DFT results

monoclinic Fe<sub>2</sub>Mn<sub>5</sub>S<sub>8</sub> (Cm) by DFT (r2SCAN) => bulk modulus 45 GPa
monoclinic In<sub>2</sub>F<sub>3</sub> (C2/m) by r2SCAN+rVV10 => bulk modulus 40 GPa
monoclinic NbO<sub>2</sub>F (Cc) by DFT (r2SCAN) => bulk modulus 23 GPa [observed: NbO2F (Pm-3m): bulk modulus 24.8 GPa]
rhombohedral Mo<sub>6</sub>TiSe<sub>6</sub>S<sub>2</sub> (R-3) by DFT (r2SCAN) => bulk modulus 73 GPa
tetragonal GaZn<sub>5</sub>Mn<sub>4</sub> (P4/m) by DFT (r2SCAN) => bulk modulus 89 GPa
SrRu4O12 (Im-3) by DFT (r2SCAN) => bulk modulus 103 GPa
cubic Zn<sub>2</sub>MnTi<sub>3</sub>C (Fd-3m) by DFT (r2SCAN) => bulk modulus 134 GPa
hexagonal Ga<sub>3</sub>OsU<sub>2</sub> (P6<sub>3</sub>/mmc) by DFT (r2SCAN) => bulk modulus 120 GPa
FeBeB2 (Amm2) by DFT (PBEsol) => bulk modulus 254 GPa
cubic Ni<sub>8</sub>Sc<sub>5</sub>Lu<sub>3</sub> (Pm-3m) by DFT (r2SCAN) => bulk modulus 111 GPa
Ti2VFe3 (P63/mmc) by DFT (PBEsol) => bulk modulus 198 GPa
tetragonal CoK<sub>2</sub>N (I4/mcm) by DFT (r2SCAN) => bulk modulus 26 GPa
tetragonal BaKLaO₉ReTi₂ (No. 99) by r2SCAN+U => bulk modulus 189 GPa
rhombohedral CrMn<sub>3</sub>CuO<sub>8</sub> (R3m) by r2SCAN+U => bulk modulus 144 GPa
tetragonal Co<sub>2</sub>B (I4/mcm) by DFT (r2SCAN) => bulk modulus 280 GPa
tetragonal P<sub>4</sub>Se<sub>2</sub>S<sub>8</sub> (I4<sub>1</sub>/amd) by DFT (r2SCAN) => bulk modulus 4 GPa